DFT results

tetragonal FrNa2AsS4 [I-42m]; r²SCAN; frequency of the lowest Γ-point optical mode (negative values denote imaginary frequencies): 41.84 cm^-1; mean high-frequency relative permittivity: 3.566; orientationally averaged refractive index in the long-wavelength limit: 1.888; birefringence (ne − no): 0.020
monoclinic PbGeO4 [P21/c]; HISS+SOC; volume: 10.1 Å³ per atom
orthorhombic Au3Sn [Pmmn]; PBEsol; volume: 18.5 Å³ per atom
tetragonal CsBiF4 [P4/mmm]; PBEsol; enthalpy of formation: -2.59 eV per atom
orthorhombic Ti4CN3 [Cmmm]; r²SCAN; N(E) within ~0.2 eV of EF: 0.357 states/eV per atom; GH: 205.0 GPa; Young's modulus (Voigt–Reuss–Hill average): 496.6 GPa; ν (Hill average): 0.211; longitudinal sound velocity vl (polycrystalline): 10.31 km/s; transverse wave speed cT in a polycrystalline solid: 6.239 km/s
tetragonal Rb2AgNbO4 [I-4]; PBEsol; electron effective mass: 0.69 mₑ
ScNi3B2 [P6/mmm]; r²SCAN; N(E) within ~0.4 eV of EF: 0.538 states/eV per atom; Γ-point frequency of the computational cell's topmost phonon branch: 676.2 cm^-1
tetragonal Au2Pd2SnSb [I4mm]; SOGGA11; N(E) within ~0.2 eV of EF: 0.465 states/eV per atom